First-principles data

amorphous indium zinc oxide with an atomic In:Zn ratio of 1:2, O atom (bonded to 2 In and 1 Zn; 3.66 Å from the defect) at an O vacancy with two H 4.1 and 4.2 Å away (charge 0; as two H on metals; the missing O was bonded to 4 In; the metals nearest to the vacant site are In at 2.3 Å, In at 2.6 Å, In at 2.6 Å, In at 2.8 Å and Zn at 3.0 Å) | DFT (r2SCAN) (remark: such values missed their lab check; a learned potential made the glass) | C_Q(¹⁷O) 3.58 MHz | EFG asymmetry parameter η 0.11
amorphous indium gallium zinc oxide with an atomic ratio of In:Ga:Zn = 1:1:4, O atom (bonded to 1 In and 3 Zn; 2.73 Å from the defect) at an O vacancy holding one H (charge -1; as H on metal; the missing O was bonded to 1 In and 3 Zn; nearest metals Zn at 1.7 Å, Zn at 1.9 Å, Zn at 2.0 Å, In at 2.4 Å and Zn at 3.6 Å) | HSE06 on r²SCAN geometries (remark: such values missed their lab check; a learned potential made the glass; it may ionize in a larger cell; metals trap two of the electrons, and in HSE06 such forms are almost never as stable as charge +1; includes a lasting rearrangement of the glass) | C_Q(¹⁷O) 4.03 MHz
Ga₂O₃ with an amorphous structure, O atom (bonded to 4 Ga; 3.95 Å from the defect) at an O vacancy (charge 0; the missing O was bonded to 4 Ga; nearest metals Ga at 1.2 Å, Ga at 1.7 Å, Ga at 2.2 Å, Ga at 2.5 Å and Ga at 3.5 Å) | HSE06 on r²SCAN geometries (remark: such values missed their lab check; a learned potential made the glass) | C_Q(¹⁷O) 3.08 MHz
amorphous indium gallium zinc oxide with an atomic ratio of In:Ga:Zn = 2:3:1, O atom (bonded to 1 In and 2 Ga; 2.68 Å from the defect) at an O vacancy (charge +2; the missing O was bonded to 2 In and 1 Ga; nearest metals In at 2.1 Å, In at 2.4 Å, Ga at 2.8 Å, Ga at 3.1 Å and Zn at 3.3 Å) | LAK on r²SCAN geometries (remark: such values missed their lab check; a learned potential made the glass; includes a lasting rearrangement of the glass) | C_Q(¹⁷O) 6.12 MHz
InGaZnO₄ with an amorphous structure, O atom (bonded to 2 Ga and 2 Zn; 3.76 Å from the defect) at an O vacancy with one H 2.4 Å away (charge -1; as H on metal; the missing O was bonded to 3 In and 1 Ga; the metals nearest to the vacant site are Ga at 1.4 Å, In at 1.9 Å, In at 2.1 Å, In at 2.5 Å and Ga at 3.4 Å) | LAK on r²SCAN geometries (remark: such values missed their lab check; a learned potential made the glass; it may ionize in a larger cell; metals trap two of the electrons, and in HSE06 such forms are almost never as stable as charge +1; the sign means little, as η is near 1) | C_Q(¹⁷O) 2.73 MHz
amorphous indium gallium zinc oxide with an atomic ratio of In:Ga:Zn = 1:1:2, O atom (bonded to 1 In, 2 Ga and 1 Zn; 3.92 Å from the defect) at an O vacancy with one H 4.3 Å away (charge -1; as H on metal; the missing O was bonded to 2 In and 2 Zn; the metals nearest to the vacant site are In at 1.7 Å, Zn at 1.9 Å, Zn at 2.0 Å, Zn at 2.6 Å and Zn at 3.3 Å) | HSE06 on r²SCAN geometries (remark: such values missed their lab check; a learned potential made the glass; it may ionize in a larger cell; metals trap two of the electrons, and in HSE06 such forms are almost never as stable as charge +1; includes a lasting rearrangement of the glass) | C_Q(¹⁷O) 2.99 MHz
amorphous indium zinc oxide with an atomic In:Zn ratio of 1:5, O atom (bonded to 4 Zn at 1.90 to 2.07 Å), defect-free, quenched sample 3 | LAK on r²SCAN geometries (remark: such values missed their lab check; a learned potential made the glass) | C_Q(¹⁷O) 1.45 MHz
amorphous indium zinc oxide with an atomic In:Zn ratio of 5:1, O atom (bonded to 3 In; to 3 In and 1 Zn without the defect; 3.06 Å from the defect) at interstitial H (charge -1; as H on metal; nearest metals In at 1.9 Å, In at 2.0 Å, Zn at 2.7 Å, In at 2.9 Å and In at 3.5 Å) | HSE06 on r²SCAN geometries (remark: such values missed their lab check; a learned potential made the glass; usually not the lowest form at this charge; includes a lasting rearrangement of the glass) | C_Q(¹⁷O) 5.80 MHz
amorphous In-Ga-Zn oxide (In:Ga:Zn = 1:2:1), O atom (bonded to 1 In and 2 Ga; 3.18 Å from the defect) at an O vacancy with one H 2.4 Å away (charge -1; as H on metal; the missing O was bonded to 3 Ga; the metals nearest to the vacant site are Ga at 1.4 Å, Zn at 2.0 Å, Ga at 2.3 Å, Zn at 3.0 Å and Ga at 3.2 Å) | DFT (r2SCAN) (remark: such values missed their lab check; a learned potential made the glass; metals trap two of the electrons, and in HSE06 such forms are almost never as stable as charge +1) | C_Q(¹⁷O) 3.50 MHz | EFG asymmetry parameter η 0.70
amorphous indium gallium zinc oxide with an atomic ratio of In:Ga:Zn = 3:2:1, O atom (bonded to 1 In, 1 Ga and 1 Zn; 3.43 Å from the defect) at interstitial H (charge -1; as H on metal; nearest metals Ga at 1.5 Å, In at 2.3 Å, Ga at 3.4 Å, Ga at 3.7 Å and Zn at 3.8 Å) | DFT (r2SCAN) (remark: such values missed their lab check; a learned potential made the glass; usually not the lowest form at this charge; includes a lasting rearrangement of the glass) | C_Q(¹⁷O) 4.96 MHz | EFG asymmetry parameter η 0.62
amorphous indium gallium oxide with an atomic In:Ga ratio of 1:5, O atom (bonded to 1 In and 2 Ga at 1.84 to 2.11 Å), defect-free, quenched sample 5 | r²SCAN with semicore states (remark: such values missed their lab check; a learned potential made the glass) | C_Q(¹⁷O) 4.13 MHz
amorphous indium gallium zinc oxide with an atomic ratio of In:Ga:Zn = 1:3:2, O atom (bonded to 1 Ga and 3 Zn; 3.06 Å from the defect) at an O vacancy holding one H (charge -1; as H on metal; the missing O was bonded to 2 Ga and 1 Zn; nearest metals Ga at 1.5 Å, Ga at 1.6 Å, Zn at 2.0 Å, Ga at 3.5 Å and Zn at 3.5 Å) | HSE06 on r²SCAN geometries (remark: such values missed their lab check; a learned potential made the glass; metals trap two of the electrons, and in HSE06 such forms are almost never as stable as charge +1; the sign means little, as η is near 1) | C_Q(¹⁷O) 2.93 MHz
amorphous indium gallium oxide with an atomic In:Ga ratio of 1:2, O atom (bonded to 2 In and 2 Ga; to 2 In and 1 Ga without the defect; 2.59 Å from the defect) at an O vacancy with one H 3.6 Å away (charge -1; as H on metal; the missing O was bonded to 1 In and 2 Ga; the metals nearest to the vacant site are In at 1.5 Å, Ga at 1.7 Å, In at 2.5 Å, Ga at 3.0 Å and Ga at 3.3 Å) | HSE06 on r²SCAN geometries (remark: such values missed their lab check; a learned potential made the glass; metals trap two of the electrons, and in HSE06 such forms are almost never as stable as charge +1; the sign means little, as η is near 1) | C_Q(¹⁷O) 1.51 MHz
amorphous In-Ga-Zn oxide (In:Ga:Zn = 1:4:1), O atom (bonded to 3 Ga; 2.52 Å from the defect) at an O vacancy holding one H (charge -1; as H on metal; the missing O was bonded to 1 In, 1 Ga and 1 Zn; nearest metals Zn at 2.2 Å, Ga at 2.2 Å, In at 2.5 Å, Ga at 2.8 Å and Zn at 3.1 Å) | HSE06 on r²SCAN geometries (remark: such values missed their lab check; a learned potential made the glass; it may ionize in a larger cell; metals trap two of the electrons, and in HSE06 such forms are almost never as stable as charge +1) | C_Q(¹⁷O) 4.77 MHz
In₂O₃ with an amorphous structure, O atom (bonded to 4 In; 3.92 Å from the defect) at an O vacancy holding two H (charge +2; as one H on metal and a hydroxyl; the missing O was bonded to 4 In; nearest metals In at 2.1 Å, In at 2.1 Å, In at 2.4 Å, In at 2.6 Å and In at 3.5 Å) | LAK on r²SCAN geometries (remark: such values missed their lab check; a learned potential made the glass) | C_Q(¹⁷O) -1.60 MHz
amorphous indium gallium zinc oxide with an atomic ratio of In:Ga:Zn = 10:1:1, O atom (bonded to 4 In and 1 Zn at 2.19 to 2.46 Å), defect-free, quenched sample 7 | LAK on r²SCAN geometries (remark: such values missed their lab check; a learned potential made the glass) | C_Q(¹⁷O) 0.59 MHz